First-principles data

silver(111)/X2 oxyorthosilicate-type yttrium orthosilicate (−111) / r2SCAN+rVV10 with HSE06 band edges / Schottky barrier to the conduction band 3.26 eV
Pt(001) on SnO2(110) (rutile structure) / r2SCAN+rVV10 / equilibrium interfacial distance d_0 1.57 angstrom
iridium(100)/monoclinic gallium oxide (100) interface / r2SCAN+rVV10 with HSE06 band edges (remark: this method failed a lab check: a barrier's change between two metals on one substrate) / Schottky barrier to the conduction band 0.779 eV / Schottky barrier to the valence band 3.39 eV [measured: Ir on Ga2O3 (β): Schottky barrier for electrons = 1.29 eV (n-type, e-beam evaporated contact, ideality factor 1.45, I-V)]
P4/nmm LaCuOS(102) on Fm-3m K2Te(110) / r2SCAN+rVV10 with HSE06 band edges / valence band offset of LaCuOS with respect to K₂Te 0.279 eV / conduction band offset of LaCuOS with respect to K₂Te 0.354 eV
AlGaN (6.25% Al)–InAlN (37.5% In) heterointerface (substrate: ZnO(0001)) / HSE06+SOC (remark: this method failed a lab check: barrier for holes) / valence band offset of Al₀.₀₆₂₅Ga₀.₉₃₇₅N with respect to In₀.₃₇₅Al₀.₆₂₅N 0.0343 eV
P-3m1 CaCd2Sb2(0001) on F-43m CdTe(111)B / r2SCAN+rVV10 with HSE06 band edges / valence band offset of CaCd₂Sb₂ with respect to CdTe 1.45 eV / conduction band offset of CaCd₂Sb₂ with respect to CdTe 0.737 eV
dirhodium phosphide (110)/barium orthovanadate (01-12) interface / r2SCAN+rVV10 with HSE06 band edges (remark: this method failed a lab check: a barrier's change between two metals on one substrate) / Schottky barrier to the conduction band 1.86 eV / Schottky barrier to the valence band 3.48 eV
silver(100)/MgSe₂(100) interface / r2SCAN+rVV10 with HSE06 band edges (remark: this method failed a lab check: a barrier's change between two metals on one substrate) / Schottky barrier to the conduction band 1.70 eV / Schottky barrier to the valence band 0.970 eV
SrMg₂N₂(0001)/tungsten diselenide (0001) junction / r2SCAN+rVV10 / work of separation W_sep 0.462 J/m² / shortest film–substrate distance 2.89 angstrom / dipole-induced potential shift at the interface -0.457 eV
diiridium phosphide (110)/rubidium calcium fluoride (110) junction, lattice match 2 / r2SCAN+rVV10 (remark: this method failed a lab check: work of separation) / work of separation W_sep 0.605 J/m²
orthorhombic BiPbTl (No. 36) / DFT (r2SCAN) / theoretical density 10.41 g cm⁻³ / energy relative to the most stable decomposition products -30 meV atom⁻¹ / cohesive energy 2.44 eV atom⁻¹ / DOS(E_F) 0.34 per eV per atom
titanium(0001)/thallium(I) oxide (0001) interface / r2SCAN+rVV10 with HSE06 band edges (remark: this method failed a lab check: a barrier's change between two metals on one substrate) / Schottky barrier to the conduction band -0.234 eV / Schottky barrier to the valence band 1.20 eV
erbium(0001)/SrCuAs(10-10) junction / r2SCAN+rVV10 / shortest film–substrate distance 2.55 angstrom / dipole-induced potential shift at the interface -0.0824 eV
Fm-3m Au(100) on Immm Na2PtO2(010), fit 2 / r2SCAN+rVV10 / shortest film–substrate distance 2.73 angstrom / dipole-induced potential shift at the interface 1.74 eV
Fm-3m HgF2(110) on P4mm BaTiO3(110) / r2SCAN+rVV10 with HSE06 band edges / valence band offset of HgF₂ with respect to BaTiO₃ -1.93 eV / conduction band offset of HgF₂ with respect to BaTiO₃ -2.73 eV
1L-In2Se3-tet/1L-MgAl₂Se₄ / r2SCAN+rVV10 with HSE06 band edges / conduction band offset of In₂Se₃-tet with respect to MgAl₂Se₄ -0.730 eV